{"compound": "Li2SbAsO6", "space_group": "R3, no. 146", "method": "SevenNet-l3i5 (machine-learned potential)", "polycrystalline shear modulus in the Voigt-Reuss-Hill approximation [GPa]": 32.03, "VRH-averaged elastic modulus E [GPa]": 84.55, "ω_max(Γ) of the simulation cell [cm-1]": 659.4, "enthalpy of mixing ΔH_mix from the R-3 end members LiAsO3 and LiSbO3 [meV atom⁻¹]": 9.572, "ν_VRH": 0.320}